DFT results

| compound | symmetry | method | n | n$_{max}$ − n$_{min}$ |
|---|---|---|---|---|
| LiNbWO6 | R3 | r²SCAN, of the electrons alone, at long wavelengths | 2.265 | 0.067 |
| ZnNi(CN)4 | P42/mmc | r²SCAN, of the electrons alone, at long wavelengths | 1.339 | 0.088 |
| chalcopyrite CaGeN$_2$ | - | r²SCAN, of the electrons alone, at long wavelengths | 2.277 | 0.071 |
| β-CdC$_2$O$_4$ | - | r²SCAN, of the electrons alone, at long wavelengths | 1.721 | 0.254 |
| Na3VO4 | P21 | r²SCAN, of the electrons alone, at long wavelengths | 1.644 | 0.016 |
| CdGeN$_2$ | I-42d | r²SCAN, of the electrons alone, at long wavelengths | 2.508 | 0.022 |
| LuNaO$_2$ | R-3m | r²SCAN, of the electrons alone, at long wavelengths | 1.850 | 0.210 |
| DyLiO$_2$ | P2$_1$/c | r²SCAN, of the electrons alone | 1.869 | 0.032 |